Task: estimate the r2SCAN result for the (0001) face of platinum gold telluride (Pt2AuTe3) in P-3m1 (15.3 Å thin film).
Answer: surface energy 0.24 J m⁻²

Task: estimate the PBEsol result for the (11-20) In2Al2N3P surface in P3m1 (5.1 Å thin film).
Answer: surface energy 0.84 J m⁻²

Task: estimate the HISS result for the (10-10) surface of YNi4Ga2Al in R-3m (3.5 Å film) (remark: doubtful: it includes the strain energy of another functional's geometry).
Answer: surface energy 1.78 J m⁻²

Task: estimate the PET-OMAD-S (machine-learned potential) result for the (110) surface of TlCuHfS3 in Cmcm (3.5 Å film).
Answer: surface energy 0.83 J m⁻²

Q: What does PET-OMAD-S (machine-learned potential) give for the (010) Zr2N2O surface in C2/m (4.3 Å thin film)?
A: The surface energy is 1.13 J m⁻².

Task: estimate the r2SCAN+D3(BJ)-ATM result for the (010) face of cadmium mercury telluride (Cd2HgTe3) in Imm2 (13.8 Å thin film).
Answer: surface energy 0.35 J m⁻²

Task: estimate the r2SCAN result for the (10-10) intermetallic YAgAl surface in P-62m (18.6 Å thin film).
Answer: surface energy 1.36 J m⁻²

Task: estimate the r2SCAN result for the (100) surface of TaMo3 in C2/m (4.7 Å film).
Answer: surface energy 3.57 J m⁻²